DFT results

HSE06 hybrid DFT gives Na2Sc2Sb2O (space group I4/mmm) a calculated band gap of 0.15 eV.